Calculated properties

PBEsol+SOC gives HfO2 [P4_2/nmc, tetragonal] an electron effective mass of 0.88 electron masses.
GGA-PBE gives CaZn3Te4 [Amm2] (remark: without LO-TO splitting) a highest zone-center phonon of 223 cm⁻¹.
PET-OMAD-S (machine-learned potential) predicts that half-Heusler ScNiSb [F-43m] has a shear modulus (Hill average) of 62.88 GPa, a Young's modulus (Hill average) of 158.0 GPa, an elastic constant C11 of 197.1 GPa, an elastic constant C12 of 63.73 GPa, an elastic constant C44 of 60.48 GPa and a Poisson's ratio (Hill average) of 0.257.
GGA-PBEsol gives BaFe2S3 [Cmcm, orthorhombic] a longest distance from Ba to its first shell of neighbours of 3.788 Å.
SevenNet-l3i5 (machine-learned potential) gives Ge3Ni2PdTaTi2 [Amm2, orthorhombic] ((001)-plane biaxial strain: +1.5%, cell clamped out of plane) an energy relative to the unstrained cell of 7.026 meV/atom and a mean in-plane stress, positive in tension of 4.915 GPa.
AM05 predicts that GaN4Y3 [P-43m, cubic] has a calculated smallest direct gap of 0.415 eV.
SevenNet-0 (machine-learned potential) gives C4Sn3Zr [P-43m, cubic] (uniaxially strained by +1% along [001]) an energy relative to the unstrained cell of 0.587 meV/atom and a uniaxial stress, positive in tension of 1.150 GPa.
HSE predicts that Se [P3_121, trigonal] has a calculated band gap of 1.10 eV. Experiment gives it a band gap of 1.74 eV (hexagonal, 300 K).